Computed values

With PBEsol, we obtain for a neutral vacant Ga site (Va_Ga) (site 4 of 4) in Al₄Ga₄P₃As₅ (space group Pm, monoclinic) (32-atom supercell) an average displacement of first-nearest-neighbor atoms away from the defect site of -0.170 Å and a maximum host-atom displacement Δr_max of 0.294 Å.
With PBE, we obtain for a neutral Nb vacancy (next to 4 As and 2 P) in Nb2AsP (space group Imm2) (under +2% of biaxial strain in the (001) plane ({001} on the underlying tetragonal axes), 36-atom cell) an average displacement of first-nearest-neighbor atoms away from the defect site of -0.043 Å and a maximum host-atom displacement Δr_max of 0.078 Å.